At the RPBE at r2SCAN's lattice level, a Cl–Sr defect pair (Cl<sub>O</sub>–Sr<sub>Zr</sub>) in m-zirconia (net charge +3, oxygen site of coordination number 3, defect symmetry C1) shows a mean distance from Cl to 2 O neighbours (for the defect's Cl, 72-site cell, one k-point) of 1.728 Å.